Within DFT-r2SCAN, tetragonal AuPd₂Sr₅ (space group I4/mcm, tetragonal) is found to have a magnitude of the Au quadrupole coupling constant of 215 MHz and a highest-frequency Au NQR line of 107 MHz.
Within r2SCAN + spin-orbit coupling, HgRuCl6 (space group C2/m) is found to have an orbital magnetic moment of ruthenium with spins along [0.90 0.01 1] of 0.060 μ_B and an orbital magnetic moment of ruthenium with spins along [−0.02 1 −0.03] of 0.051 μ_B.
Within r2SCAN + spin-orbit coupling, orthorhombic RhCoMn₂ (space group Imm2, orthorhombic) is found to have a magnetocrystalline anisotropy energy per unit volume of 0.93 MJ/m³ and a MCA energy of 0.10 meV per magnetic atom.
Valence-band holes in hexagonal Zn₂Cu₃Ca₄P₅ (space group P6₃/mmc, hexagonal) was studied in HSE06 + spin-orbit coupling, where its peak relaxation-time-normalized power factor at 300 K equals 6.0 ×10¹⁰ W/(m K² s), its peak relaxation-time-normalized power factor at 600 K equals 12 ×10¹⁰ W/(m K² s) and its peak relaxation-time-normalized power factor at 900 K equals 19 ×10¹⁰ W/(m K² s).
Within DFT-r2SCAN, TiIrSi (space group Pnma) is found to have a zz component of the Ir electric-field-gradient tensor in its principal axis system of -8.02 ×10²¹ V/m² and an iridium electric field gradient (EFG) asymmetry parameter of 0.48.
Within DFT-r2SCAN, a neutral zirconium vacancy defect in tetragonal AgOs₄Zr₅ (space group P4/mmm, tetragonal) (site 2g at 0 0 0.39, Zr-rich) (remark: ends as Ag on Zr's site beside a vacancy of Ag) is found to have an E_f of 2.19 eV.
CaBiOsO6 (space group P-31c) was studied in DFT-r2SCAN, where its spin-wave stiffness constant D equals 893 meV Å² and its exchange stiffness constant equals 2.9 pJ/m.
monoclinic MnZn₄Se₅ (space group Cm, monoclinic) was studied in DFT-r2SCAN, where its rms vibrational amplitude of Se in the a direction at 298 K equals 0.101 Å, its rms vibrational amplitude of Se in the b direction at 298 K equals 0.103 Å and its Se c-axis RMS displacement at 298 K equals 0.102 Å.
Within r2SCAN with HSE06 band edges, tantalum on the bismuth site in hexagonal Ta₇BiO₁₉ (space group P6̄c2, hexagonal) is found to have a donor ionization energy (+1/0) of 0.05 eV.
tetragonal Ga₂Rh₄FeMg (space group P4/mmm, tetragonal) was studied in r2SCAN + spin-orbit coupling, where its orbital magnetic moment of iron with spins along c equals 0.057 μ_B, its orbital magnetic moment of rhodium with spins along c equals 0.015 μ_B, its orbital moment μL of Fe for spins parallel to the a axis equals 0.057 μ_B and its orbital moment μL of Rh for spins parallel to the a axis equals 0.014 μ_B.
orthorhombic AlGa₂Ir₂NiHf₃ (space group Amm2, orthorhombic) was studied in DFT-r2SCAN, where its magnitude of the Ir quadrupole coupling constant equals 845 MHz and its highest-frequency Ir NQR line equals 425 MHz.
Rb2KF6 (space group Amm2) was studied in DFT-r2SCAN, where its V/N equals 19.8 Å3/atom.
Within r2SCAN+U+rVV10, monoclinic CrH₂Br₆ (space group C2/c, monoclinic) is found to have a ΔHf of -0.47 eV atom⁻¹.
rock-salt NiH was studied in DFT-r2SCAN, where its ħω of the lowest plasmon equals 20.34 eV.
Al on Mg's site in CuMgVO4 (space group Cmcm) was studied in DD-RSH-CAM (remark: further charges may be stable), where its trap level Et − Ev (+1/0) equals 2.13 eV and its donor ionization energy (+1/0) equals 1.94 eV.
Within DFT-r2SCAN, trigonal Sn₂AuPd (space group P3̄m1, trigonal) is found to have a magnitude of the Au quadrupole coupling constant of 238 MHz and a highest-frequency Au NQR line of 119 MHz.
cubic TiCaF₆ (space group Fm3̄m, cubic) was studied in GW (G0W0 from r2SCAN), where its computed band gap Eg equals 9.36 eV.
Within DFT-r2SCAN, tetragonal NiCaN (space group P4/mmm, tetragonal) is found to have a zz component of the Ca electric-field-gradient tensor in its principal axis system of 6.09 ×10²¹ V/m², a calcium electric field gradient (EFG) asymmetry parameter of 0.00, a magnitude of the Ca quadrupole coupling constant of 6.01 MHz, a highest-frequency Ca NQR line of 1.29 MHz, a zz component of the Ni electric-field-gradient tensor in its principal axis system of -2.57 ×10²¹ V/m² and a nickel electric field gradient (EFG) asymmetry parameter of 0.00.
Within r2SCAN with HSE06 band edges, a hydrogen vacancy defect in kieserite (MgSO₄·H₂O) (in the growth that favours it most) is found to have a formation energy with the Fermi level at midgap of 0.09 eV.
antiperovskite TlSm₃C was studied in DFT-r2SCAN, where its ΔHf equals -0.50 eV atom⁻¹.
Within DFT-r2SCAN, tetragonal TiZrMg (space group P4/nmm, tetragonal) is found to have an average Bader charge of Ti of 0.20 e.
Within DFT-r2SCAN, the 193Ir Mössbauer spectrum of Zr2IrAu (space group P4/mmm) is found to have a ΔEQ(Ir) of -0.64 mm/s, a zz component of the Ir electric-field-gradient tensor in its principal axis system of -4.16 ×10²¹ V/m² and an iridium electric field gradient (EFG) asymmetry parameter of 0.00.
Ra2CaPtO6 (space group Fm-3m) was studied in DFT-HSE06, where its computed band gap Eg equals 0.72 eV.
Na2ZnSi2O6 (space group Fdd2) was studied in DFT-r2SCAN, where its powder SHG coefficient equals 0.13 pm/V, its maximum second-order NLO coefficient d for co-polarized fundamental and SH waves equals 0.19 pm/V and its Miller δ equals 0.037 pm/V.